{"formula": "SiO2 on (001)-oriented Si", "case": "added P atom (bonded to 3 Si at 2.29 to 2.31 Å; 0.6 Å into the Si from the interface) at a Si dangling bond (backed by three Si, a model of the Pb1 centre) with P in place of the Si (charge 0; 0.6 Å into the Si from the interface) in a stack", "xc": "HSE06", "remark": "one small model of the interface", "q_P (IAO, ground state) [e]": -0.34}
{"formula": "HfO2/SiO2 on Si0.75Ge0.25(001) pseudomorphically strained to Si", "case": "added P atom (bonded to 1 Si at 2.33 Å and 2 Ge at 2.35 Å; 0.5 Å into the Si0.75Ge0.25 from the Si0.75Ge0.25/SiO2 interface at the channel's lower face) at a Si dangling bond (backed by two Ge and one Si) with P in place of the Si (charge 0; 0.5 Å into the Si0.75Ge0.25 from the Si0.75Ge0.25/SiO2 interface at the channel's lower face) in a stack", "xc": "HSE06", "remark": "one small model of the interface; the alloy is an ordered stand-in", "q_P (IAO, ground state) [e]": -0.24}